formula	space group	method	remark	result
Hf2V3Mn	R-3m	HSE	without LO-TO splitting	ω_max(Γ) 306 cm-1
TiZnIn2	P4/mmm	HISS	-	theoretical band-gap energy 0.00 eV